Calculated properties

[DFT-PBEsol] ordered Cd₀.₇₅Zn₀.₂₅Se (space group Cm, #8): average electron effective mass = 0.06 m_0